| crystal | symmetry | theory | result |
|---|---|---|---|
| Mg2ScCr3O8 | C2 | r2SCAN+U | E_form -2.87 eV atom⁻¹ |
| NiWO4 | P42/m | PBE | ρ 3.66 g/cm³; E_hull (compound itself excluded from the hull) 111 meV per atom; E_coh per atom 5.89 eV atom⁻¹ |
| Ba2MoO5 | Pnma | r2SCAN | net magnetization 0.00 μ_B/atom |
| NaAgF6 | R-3 | r2SCAN | calculated bandgap energy 2.08 eV |
| Rb2CuVS4 | Fddd | r2SCAN | calculated Eg^dir 1.73 eV |
| Rb6C36ClF5 | Pm | r2SCAN+rVV10 | net magnetization 0.00 μ_B/atom |
| CaFeN2 | P-1 | r2SCAN | net magnetization 0.00 μ_B/atom |
| LaYSi2Te6 | R3 | r2SCAN+rVV10 | average volume per atom 34.6 Å3/atom |